First-principles data

V_O + NH complex near the a-La2O3/a-SiO2 interface, d_int = 1.8 Å (in a-La2O3, from interface #1) / HISS (remark: one site in one model; a metastable level in HSE06; the same calculation in HSE06 missed its lab check) / Et − Ev (+1/0), a-La2O3: 1.74 eV
defect complex V_O + 2 F near the heterointerface of an amorphous La2O3 film on amorphous HfO2, d_int = 0.5 Å (in a-HfO2, from interface #1) / HSE06 (remark: one site in one model; the glass itself may hold the carrier; includes a wider rearrangement of the stack; involves a charge at which the stack's own anions bond to each other; its depth differs with its charge; this method missed its lab check) / Et − Ev (+4/+3), a-La2O3: 0.14 eV